Computed values

1. Si3N4 (amorphous, with F and NH, rearranged), one impact of a neutral 50 eV Ar atom, incident at 75° from the normal, on a line that passes 0.80 Å from H 0.7 Å above the top and 1.53 Å from N at the top, slab at 0 K: r2SCAN molecular dynamics (remark: one trajectory, not a mean; a learned potential made the glass) greatest depth of the Ar (below the host's highest atom, negative above it) -1.48 Å, closest approach of the projectile to any F atom 1.60 Å, closest approach of the projectile to any H atom 1.44 Å, closest approach of the projectile to any N atom 1.89 Å, closest approach of the projectile to any Si atom 2.78 Å, greatest recoil energy of any of the slab's Si atoms 1.80 eV
2. bare Ge(100), with buckled dimers (p(2×2)), one impact of a neutral 15 eV Ar atom, incident along the normal, aimed at a point 0.1 Å from the middle of the widest gap between the top atoms, on a line that passes 1.88 Å from Ge 1.6 Å below the top and 0.26 Å from Ge 3.0 Å below the top, slab at 0 K: r2SCAN molecular dynamics (remark: one trajectory, not a mean) greatest depth of the Ar (below the host's highest atom, negative above it) 1.37 Å, closest approach of the projectile to any Ge atom 1.81 Å, greatest recoil energy of any of the slab's Ge atoms 4.37 eV